Computed values

[PET-OMat-S (machine-learned potential)] LiBr, 2D form: lowest zone-center optical phonon frequency (negative if imaginary) = 63.18 cm⁻¹
[DFT (PBEsol)] cubic Ba2BiTaO6: hole effective mass mh* harmonically averaged over directions = 0.354 m₀